Computed values

Task: estimate the r2SCAN result for oxygen at the coincidence-lattice interface of iridium (111) with the nitrogen-terminated (111) face of TiN (one solute per 1.02 nm² of interface, lattice-matched at 16:13 surface cells with a 13.9° twist, mismatch strain of 0.8% and 0.8% taken up by TiN) (remark: not checked against measurements; an idealized interface, with no sites tried inside the TiN).
Answer: free-surface segregation energy of a solute from a substitutional site in bulk Ir to the TiN fracture surface (negative if bound) -2.72 eV

Q: What does r2SCAN give for Th at the coincidence-site-lattice interface Ir(111)/bcc Ta(110) (Γ = 1/0.77 atoms/nm², 6:5 interface supercell, twisted by 19.5°, Ta lattice strained 0.8% and -1.3%) (remark: not checked against measurements; an idealized interface, with no sites tried inside the Ta; the conductor would break within itself first)?
A: The free-surface segregation energy of a substitutional solute in iridium, segregated to the Ir fracture surface (negative if bound) is -4.45 eV.

Q: What does r2SCAN give for S solute atom at the [11̄0]-axis Σ11 symmetric tilt CSL boundary on the (113) plane of fcc Ir (solute concentration at the boundary of 1 atom/0.86 nm²) (remark: not checked against measurements)?
A: The ΔE_seg,FS from substitutional bulk Ir, solute in as-cleaved position, negative if bound is -4.97 eV.

Q: What does r2SCAN give for Mn at the coincidence interface of Ir(111) with O-terminated α-quartz SiO2(0001) (one solute atom per 0.83 nm², matched at 13:4 surface cells, rotated by 13.9°, SiO2 strained by -0.4% and -0.4%) (remark: not checked against measurements; an idealized interface, with no sites tried inside the SiO2; the partner has distorted; a lower, rearranged form isn't counted; the fracture surfaces are metastable; the bare oxygen-rich face may have a lower form)?
A: The free-surface segregation energy of a substitutional solute in iridium, segregated to the Ir fracture surface (negative if bound) is -0.42 eV.